crystal, case, method, ⟨dNN⟩ [angstrom], shortest C nearest-neighbour distance [angstrom], d_max from C to its first coordination shell [angstrom]
alpha-Mg₂C₃, +6.75% shear strain between [001] and [010], r²SCAN, 1.671, 1.323, 1.323